Computed values

Compound; Space group; System; Theory; Remark; Result
hexagonal Pd2Ge (palladium germanide); P63/mmc, No. 194; at 10 GPa; rSCAN; -; computed band gap Eg 0.00 eV
orthorhombic Pb2BiTaO6 (lead bismuth tantalum oxide); Amm2, No. 38; -1.5% biaxial strain in the (001) plane; DFT-PBEsol; -; CBM effective mass 0.52 m₀
hexagonal NbMoS2Se2; P-6m2, No. 187; -; GFN1-xTB (tight binding); -; "elastic modulus C33 102.5 GPa; elastic modulus C44 3.65 GPa"
tetragonal CsMn2B2 (cesium manganese boride); I4/mmm, No. 139; -; BLYP; -; magnetic moment per atom 0.70 μB per atom
cubic CuNi2O4 (copper nickel oxide); Fd-3m, No. 227; +0.8% biaxial strain in the (001) plane; MACE-MPA-0 (machine-learned potential); -; atomic volume 10.1 Å^3/atom
Na2FeVO4; C2/m; -; DFT-PBE; -; "spin polarization ratio near the Fermi energy -30.18 %; max. atomic spin moment ms 3.585 μB"
Pb2ZrHfO6; P4mm; -; DFT-PBEsol; -; hole eff. mass (directional harmonic avg.) 0.569 m₀
trigonal TeSe; P3221, No. 154; +1.6% biaxial strain in the (0001) plane; PBE+D3(BJ); -; "total energy per atom referenced to zero strain 1.546 meV/atom; mean in-plane stress (negative in compression) 0.580 GPa"
hexagonal tantalum carbide (TaC); P-6m2, No. 187; on the lattice of MoC; DFT-PBEsol; -; computed band gap Eg 0.00 eV
orthorhombic WIrO4 (tungsten iridium oxide); Pmmm, No. 47; -0.5% uniaxial strain along [100]; DFT-PBE; -; "a-axis length 3.011 Å; lattice parameter b 6.701 Å; lattice parameter c 6.737 Å; crystal density 10.75 g/cm3; average nearest-neighbor distance 1.986 Å; distance from tungsten to the closest atom in its first coordination shell 1.949 Å"
SiGa; F-43m; -; DFT-PBEsol; doubtful; atomic volume 21.8 Å^3/atom
orthorhombic BiSbSe2I2; Pmn21, No. 31; -0.75% biaxial strain in the (010) plane; PBE+D3(BJ); -; atomic volume 31.0 Å^3/atom
hexagonal TiCrSb (titanium chromium antimonide); P-62m, No. 189; -; rev-vdW-DF2; -; computed band gap Eg 0.00 eV
rhombohedral RbKSn2O3 (rubidium potassium tin oxide); R-3m, No. 166; -1% biaxial strain in the (0001) plane; DFT-PBEsol; -; atomic volume 21.6 Å^3/atom
trigonal MgCdZn2O4 (magnesium cadmium zinc oxide); P3m1, No. 156; -; DFT (LDA); -; atomic volume 12.5 Å^3/atom
InGaP2; P3m1; -; r2SCAN+rVV10; -; ΔHf -0.38 eV/atom